When NaIrS<sub>2</sub> in R3m is calculated with evGW0@PBEsol, the calculated minimum vertical band gap is 1.713 eV.
When Zn<sub>4</sub>Pb<sub>2</sub>Se<sub>4</sub>TeS in Cm is calculated with DFT-LDA, the harmonic mean of the directional hole effective masses is 0.844 m_e.
When Sc<sub>2</sub>AlN<sub>3</sub> in I4/mmm (at 3 gigapascals) is calculated with hybrid DFT (HSE06), the calculated energy gap is 1.28 eV.
When Ba<sub>2</sub>SrY<sub>4</sub>O<sub>9</sub> in R3 is calculated with DFT (PBEsol), the electron effective mass is 0.44 m_e.
We ran SOGGA on In<sub>2</sub>Ga<sub>3</sub>P<sub>4</sub>Sb in R3m ((0001)-plane biaxial strain: +1.6%) and found that its V/N is 24.1 Å³/atom.
We ran DFT (r2SCAN) on SrCo<sub>2</sub>Pb<sub>2</sub> in I4/mmm (at the lattice parameters of SrCo<sub>2</sub>Sn<sub>2</sub>) and found that its D(E) averaged from about 0.2 eV below to about 0.2 eV above E<sub>F</sub> is 0.552 states/eV per atom.
We ran DFT (r2SCAN) on MgCd<sub>2</sub>WO<sub>6</sub> in R3 (at 5 gigapascals) and found that its ΔV/V<sub>0</sub> is -3.313 %.
We ran PET-OMat-S (machine-learned potential) on Al<sub>3</sub>Au<sub>4</sub>Sn in Im-3m and found that its lowest optical phonon frequency at Γ (imaginary shown as negative) is -53.96 1/cm.
We ran r2SCAN+D3(BJ) on HfTeSe in C2/m (+1.5% biaxial (100) strain at constant perpendicular cell length) and found that its lowest optical phonon frequency at Γ (imaginary shown as negative) is 54.69 1/cm.
We ran DFT (PBEsol) on CdAl<sub>2</sub>O<sub>4</sub> in P-42m and found that its C33 is 170.3 GPa, its C44 is 33.24 GPa and its Poisson's ratio (Voigt–Reuss–Hill average) is 0.346.
When Sr<sub>2</sub>ZnAgP<sub>2</sub> in P-6m2 is calculated with PET-OMat-S (machine-learned potential) (remark: without LO-TO splitting), the highest-frequency Γ mode without LO–TO splitting is 253 1/cm.
When RbBa<sub>2</sub>TaO<sub>5</sub> in Immm ((010)-plane biaxial strain: -0.8%) is calculated with r2SCANh, the calculated energy gap is 4.61 eV.